Calculations on the band of the bend of OH bonded to La and Si (one mode per cell) at the reacting site after the step La-O-H* + Hf(NMe2)4 → La-O-Hf(NMe2)3* + HNMe2 (earlier: LaCp3 binds at O-H and loses Cp as CpH, then H2O replaces the grafted group's Cp with OH, releasing CpH (twice)) on α-cristobalite SiO2(101) surface with 4.9 single silanol groups per nm² (1.6 nm² supercell) with r²SCAN+rVV10 (remark: not checked against measurements; other bonds also changed, which the equation doesn't show; the product may have lower forms) yield an infrared band strength per cell for out-of-plane polarisation of 4.5 km/mol.